First-principles data

2H-Si0.5Ge0.5
functional: HSE06
remark: doubtful: it includes the strain energy of another functional's geometry
energy of mixing from Si and Ge in the P63/mmc structure: 21.77 meV/atom

cubic lead titanate (space group Pm-3m, cubic)
functional: PBE
lattice constant a: 3.969 Å
density: 8.051 g/cm³
mean distance to the nearest neighbour: 2.149 Å
mean distance from Pb to its 12 nearest neighbours: 2.806 Å
measured: a = 3.97 Å (cubic); PbTiO3 (P4mm): density = 7.96 g/cm³

ordered In0.5Ga0.5As0.75Sb0.25 (space group R3m, rhombohedral), iron-on-gallium substitution (FeGa) (site 2 of 2), 1/8 substitution
functional: PBEsol
remark: doubtful: the moment doesn't fit the electron count, so bands are partly filled on this k-mesh
net spin moment of the cell: 3.297 μB
largest spin moment on one atom: 2.794 μB

Hf3S4Se2 (space group Cm, monoclinic), isolated sheet, number of layers: 1
functional: HSE06@PBE
electron affinity: 4.69 eV

Ba2FeNbO6 (barium iron niobate) (space group P4/mmm, tetragonal)
functional: PBEsol
remark: not the ground state
lattice constant a: 3.986 Å
lattice constant c: 8.204 Å

BiAsSb2Se3Te3 (space group Pm, monoclinic)
functional: r2SCAN+rVV10
calculated band gap: 0.37 eV

GaAlNAs (space group P3m1, trigonal), (11-20) facet, 7.1 Å thick film
functional: PBEsol
electron affinity: 4.48 eV

MnP-type palladium monosilicide
functional: PBEsol
density of states within about 0.4 eV of the Fermi level: 0.274 states/eV per atom

ZnSnAsSb (space group R3m, rhombohedral), (11-20) facet, 4.3 Å thick film
functional: PBEsol
ionization energy: 4.89 eV

chalcopyrite copper gallium diselenide, (110) facet, 13.8 Å thick film
functional: PBEsol
surface energy: 0.43 J/m2

ScNbS2Se2 (space group P3m1, trigonal), iodine-on-selenium substitution (ISe) (next to 3 Nb), 1/8 substitution
functional: PBE
density of states within about 0.4 eV of the Fermi level: 0.555 states/eV per atom

Tl3AsSe3 (thallium arsenic selenide) (space group R3m, rhombohedral), iodine-on-selenium substitution (ISe), 1/12 substitution
functional: r²SCAN
net spin moment of the cell: 0.999 μB
largest spin moment on one atom: 0.180 μB

ZrSnGeSi3N8 (space group R3m, rhombohedral), neutral germanium-on-silicon antisite (GeSi), 28 atoms/cell
functional: HSE06@PBE
calculated widest gap near the Fermi level: 2.300 eV
calculated gap between filled and empty levels: 2.300 eV

6H-zinc sulfide, copper-on-zinc substitution (CuZn) (site 2 of 3), 1/18 substitution
functional: PBEsol
lattice constant a: 3.776 Å
lattice constant c: 18.58 Å
mean distance from the doped site to its 4 nearest neighbours: 2.268 Å
change in volume per atom: -0.775 %

Bi2OS2 (space group P4/nmm, tetragonal), isolated sheet, 2L
functional: PBE+D3(BJ)
mean distance to the nearest neighbour: 2.504 Å
height between the outermost atoms: 24.85 Å
mean spacing of the layers: 13.86 Å

YInAl2O6 (space group R3)
functional: PBE
calculated band gap: 3.48 eV

LaYTa2O8 (space group P2, monoclinic), neutral oxygen monovacancy (VO) (site 2 of 4), 24-atom supercell, referenced to the pure elements
functional: PBEsol
defect formation energy: 6.65 eV

FeB-type TiSi (space group Pnma), (100) surface, 6.5 Å film
functional: PBE
work function: 2.92 eV

HfWO4 (space group P4/mmm, tetragonal), (101) facet, 11.6 Å thick film
functional: PBE
surface energy: 0.86 J/m2

γ′-Ni3Al (space group Pm-3m), (111) surface, 8.1 Å film
functional: optB88-vdW
work function: 4.72 eV

ordered Sn0.5Ge0.5O2 (space group P-42_1m, tetragonal), (100) facet, 9.2 Å thick film
functional: PBEsol
mean distance to the nearest neighbour: 1.898 Å
distance between the film's outermost nuclei: 9.028 Å
shortest distance between two atoms: 1.808 Å

PdPtCd4MgZn (space group Fmm2, orthorhombic)
functional: PBE
volume: 18.3 Å³/atom

ordered Li2Si0.5Ge0.5O3 (space group Cm, monoclinic), (010) facet, 9.5 Å thick film
functional: WC
calculated band gap: 4.16 eV

Hf2TiC3 (space group I4/mmm, tetragonal), (110) facet, 6.8 Å thick film
functional: r²SCAN
mean distance to the nearest neighbour: 2.196 Å
distance between the film's outermost nuclei: 4.570 Å
shortest distance between two atoms: 2.089 Å